Computed values

HSE gives NbMo₂Ir (space group Ama2) a DOS near E_F (about ±0.2 eV) of 0.731 states/eV per atom.
HSE predicts that NaAlSbH (space group P6₃mc) has a mean atomic volume of 22 Å^3/atom.
r²SCAN gives ScPd2Ga (space group P4/mmm) a formation energy from the elements of -0.8 eV per atom.
HSE03 gives InAl2P3 (space group P3m1) a calculated bandgap energy of 1.8 eV.
SCAN0 gives Pb₂SnGeP₄ (space group I-4) a mean atomic volume of 25 Å^3/atom.
r²SCAN gives NbIr₂Ga (space group I4/mmm) a calculated bandgap energy of 0.0 eV.
SevenNet-0 (machine-learned potential) predicts that Nb₃Mn₂Pd (space group P4/mmm) has an elastic stiffness constant C44 of 57.55 GPa, a ν (Hill average) of 0.382, a longitudinal sound speed in the polycrystalline material of 5.588 km/s, a polycrystalline transverse sound velocity of 2.441 km/s and a Debye temperature derived from elastic moduli of 330.1 K.
PET-MAD-S 1.6 (machine-learned potential) gives GaB₃As₄ (space group R3m) (external pressure of 10 GPa) a mean atomic volume of 15 Å^3/atom.
CHGNet 0.3.0 (machine-learned potential) predicts that Rh2O3(II)-type In₂O₃ (-1.5% strain applied along the [010] axis) has an elastic strain energy of 1.240 meV atom⁻¹ and a uniaxial normal stress (compression negative) of -1.987 GPa.
MACE-MPA-0 (machine-learned potential) predicts that NiSi2P3 (space group Imm2) (+1% uniaxial strain along [100]) (remark: without LO-TO splitting) has a highest Γ-point phonon frequency of 387 cm^-1.
PET-MAD-S 1.6 (machine-learned potential) predicts that NiPtPd₈Bi₂ (space group C2/m) (external pressure of 4.5 GPa) has a mean atomic volume of 16 Å^3/atom.
TASK predicts that B2 RuAl (space group Pm-3m) (-2.4% uniaxial strain along [001]) has a DOS near E_F (about ±0.2 eV) of 0.699 states/eV per atom, a ⟨v_F⟩ of 6.278 10⁵ m/s, a Drude plasma energy ħω_p averaged over directions of 8.385 eV, a basal-plane Drude plasma energy ħω_p of 8.335 eV, a Drude ħω_p (c-axis component) of 8.486 eV and a (ρλ)_avg over directions of 5.530 10⁻¹⁶ Ω m².
GGA-PBEsol gives Sc₆Ga₂N (space group Fm-3m) (remark: without LO-TO splitting) a highest Γ-point phonon frequency of 526 cm^-1.
optB86b-vdW gives Al₂Ga₂SnAs₂Se (space group C2) (remark: doubtful: it includes the strain energy of another functional's geometry) a formation energy from the elements of -0.3 eV per atom.
r²SCAN gives GaB₂NSb₂ (space group P3m1) a mean atomic volume of 16 Å^3/atom.
HISS gives MgMn3SeTe3 (space group C2) a mean atomic volume of 31 Å^3/atom.
AM05 predicts that Ni2In-type CaF₂ has a calculated lowest direct band-gap energy E_dir of 6.076 eV. In experiments on CaF2 (fluorite, Fm-3m), the smallest direct gap is 11.7 eV (single crystal, Γ15-Γ1 interband transition, above exciton peak, reflection spectra).
sX-LDA gives InAlSb2 (space group P3m1) a mean atomic volume of 31 Å^3/atom.
r²SCAN gives YNbO₄ (space group P2/c) a mass density of 5.569 g/cm³, an average distance from each atom to its closest neighbor of 1.968 angstrom, an a of 5.106 angstrom, a cell length b of 5.430 angstrom, a unit-cell edge length c of 5.313 angstrom and a β (conventional cell) of 95.66 deg. Experimentally, YNbO4 (C2/c) has a density of 5.52 g/cm³.
HSE predicts that TaVSn₂ (space group Imm2) has a DOS near E_F (about ±0.4 eV) of 0.440 states/eV per atom and a mixing enthalpy with respect to P6/mmm VSn and P6/mmm TaSn of 17.94 meV atom⁻¹.
r²SCAN predicts that LuCuO₂ (space group P6₃/mmc) has a mean phonon thermal conductivity κ_ph at a temperature of 300 K of 19.69 W m⁻¹ K⁻¹, an in-plane (⊥ c) lattice thermal conductivity at 300 K of 18.84 W m⁻¹ K⁻¹ and an average κ_L at 300 K (isotopically pure) of 19.90 W m⁻¹ K⁻¹.
PET-MAD-S 1.6+D3(BJ) (machine-learned potential) predicts that SiSSe (space group Cmmm) has a mean phonon thermal conductivity κ_ph at a temperature of 300 K of 8.357 W m⁻¹ K⁻¹ and an average κ_L at 300 K (isotopically pure) of 8.779 W m⁻¹ K⁻¹.
PET-MAD-S 1.6 (machine-learned potential) gives Ga₂AsBi (space group I-42d) a B_0 of 51 GPa.
GGA-PBEsol predicts that AgAl₂O₃I (space group Cm) has a formation energy from the elements of -1.9 eV per atom.